Calculated properties

crystal  space group  case  theory  remark  result
Ba2Cr4As4N  Pmmm, orthorhombic  ferromagnetically ordered  DFT (r2SCAN)  -  lattice constant a 3.989 Å; lattice constant b 6.955 Å; lattice constant c 8.257 Å; density 5.773 g/cm³; mean distance to the nearest neighbour 2.471 Å
CsYCl2Br2  R3m, rhombohedral  lattice fixed to that of RbYCl2Br2  DFT-PBEsol  -  calculated smallest direct gap 4.125 eV
NaCrF6  Fm-3m, cubic  -  MS-PBEl  -  spin polarisation near the Fermi level 100 %; largest spin moment on one atom 1.101 μB
CsNbCl3  P63/mmc, hexagonal  -  PET-OMat-S (machine-learned potential)  -  shear modulus (Hill average) 12.84 GPa; Young's modulus (Hill average) 30.20 GPa; elastic constant C11 29.55 GPa; elastic constant C12 12.78 GPa; elastic constant C13 -0.43 GPa; elastic constant C33 58.43 GPa
CH2As4  P1, triclinic  -  DFT (LDA)  doubtful  mean electron effective mass 0.36 electron masses
Mg2CdAs2O8  P-1, triclinic  -  WC  doubtful: it includes the strain energy of another functional's geometry  formation energy -1.8 eV per atom
Na2US3  C2/m, monoclinic  -  MACE-MPA-0+D3(BJ) (machine-learned potential)  -  lowest optical phonon at the zone centre (negative if imaginary) 72.62 cm⁻¹
HfO2 (hafnium dioxide)  Pmn21, orthorhombic  [100], [010] shear strain component = +2.25%  hybrid DFT (HSE06)  -  mean distance to the nearest neighbour 2.070 Å; shortest distance from Hf to its first shell of neighbours 2.059 Å; longest distance from Hf to its first shell of neighbours 2.316 Å